compound & system & functional & remark & defect effective U parameter centered on charge state +1 [eV] \\
\hline
an O vacancy near the interface of nitrided SiO2 on the polar faces of 4H-SiC & 2.0 Å into the amorphous SiO2 from interface 1, the Si face, (0001), of 4H-SiC against nitrided SiO2, at a site bonded to 2 Si & hybrid DFT (HSE06) & one site in one model; the carrier is trapped on other atoms nearby; its rebonding leaves an atom further out short of a bond; this method missed its lab check & 0.90 \\